DFT (r2SCAN) gives an O atom (bonded to 1 In and 2 Ga; 2.32 Å from the defect) at an O vacancy holding one H (charge +1; as H on metal; the missing O was bonded to 1 In, 1 Ga and 2 Zn; nearest metals Ga at 1.9 Å, Zn at 2.0 Å, In at 2.1 Å, Zn at 2.6 Å and Ga at 3.5 Å) in InGaZnO₄ quenched into the amorphous state at 270 K ps⁻¹ (remark: not checked against measurements; a learned potential made the glass; without the cell's charged background, about 0.2 eV higher per unit of positive charge; with the core hole its sign may differ) an O 1s binding energy shift without final-state effects, relative to the O average in the defect-free film of 0.31 eV and an initial-state chemical shift of the O 1s XPS binding energy from the same atom's defect-free value of 0.51 eV.